RPBE run on near-interface V_O for SiO2 on the polar c-plane faces of 4H-SiC, 3.5 Å into the amorphous SiO2 from interface 1, the Si face, (0001), of 4H-SiC against SiO2, total charge 0, reaction: Si-Si + a free H atom → Si• + H-Si, or a bridge of H (remark: one path at one site in one model; not checked against measurements) finished: energy of the transition state relative to the neutral site alone and a free H atom = 0.62 eV